When the protactinium diantimonide(100) surface [P4/nmm] (10.7 Å slab) is calculated with DFT-PBEsol, the work function is 4.09 eV.

We ran DFT-PBEsol on InAl2P2As [P3m1] (remark: without LO-TO splitting) and found that its top optical phonon is 435 cm⁻¹.

When a neutral Zr vacancy (8-fold site) in Zr3GeO8 [I-42m] (24-atom cell) is calculated with DFT-PBE (remark: doubtful), the net spin moment of the cell is 4 μB.

We ran DFT-PBE on the WMo(110) surface [P4/mmm] (9.0 Å slab) (remark: doubtful) and found that its density of states within about 0.2 eV of the Fermi level is 0.883 states/eV per atom.

We ran DFT-r2SCAN on the Zn2SeTe(11-20) surface [P3m1] (6.3 Å slab) and found that its surface energy is 0.30 J/m².

We ran rev-vdW-DF2 on O substituting for N (O_N) (site 1 of 4) in HfSi2N4 [Cc] (4.17% O doping) and found that its calculated widest gap near the Fermi level is 1.678 eV and its calculated gap between filled and empty levels is 0.000 eV.

We ran DFT-PBE on the (100) surface of ScTaO4 [Cmmm] (13.4 Å film) and found that its calculated smallest direct gap is 1.605 eV.

When Bi2Te2Se [P2/m] is calculated with RPBE+D3, the calculated band gap is 0.49 eV. Experiment gives Bi2Te2Se (R-3m) a band gap of 0.3 eV (n-type).